Compound; Symmetry; Theory; Result
monoclinic CdKB₃O₆; C2/c, monoclinic; r²SCAN; "nearest neighbours (B–O) 1.32 Å; nearest neighbours (Cd–O) 2.16 Å; nearest neighbours (K–O) 2.72 Å"
orthorhombic Sn₅InCa₂; Pbam, orthorhombic; r²SCAN; "nearest neighbours (In–Sn) 3.30 Å; nearest neighbours (Ca–Sn) 3.33 Å"
Hf2PdCu; P4/mmm; r²SCAN; "nearest neighbours (Hf–Cu) 2.80 Å; nearest neighbours (Hf–Pd) 2.85 Å"
tetragonal Sn₆Rh₄Sr; I-42m, tetragonal; r²SCAN; "nearest neighbours (Rh–Sn) 2.59 Å; nearest neighbours (Sr–Rh) 3.30 Å"
monoclinic C₇H₃AgN₂O₂S; P2₁/c, monoclinic; r²SCAN+rVV10; "nearest neighbours (C–H) 1.08 Å; nearest neighbours (C–O) 1.26 Å; nearest neighbours (N–N) 1.28 Å; nearest neighbours (C–N) 1.37 Å; nearest neighbours (C–C) 1.38 Å; nearest neighbours (N–S) 1.70 Å"
hexagonal AlHf₆P₂; P-62m, hexagonal; r²SCAN; "nearest neighbours (Hf–Al) 2.64 Å; nearest neighbours (Hf–P) 2.69 Å"
tetragonal Rh₂Zr₃Mg; P4mm, tetragonal; r²SCAN; "nearest neighbours (Zr–Rh) 2.76 Å; nearest neighbours (Mg–Rh) 2.79 Å"
monoclinic CoYCsBr₆; C2, monoclinic; r²SCAN+U+rVV10; "nearest neighbours (Co–Br) 2.62 Å; nearest neighbours (Y–Br) 2.79 Å; nearest neighbours (Cs–Br) 3.56 Å"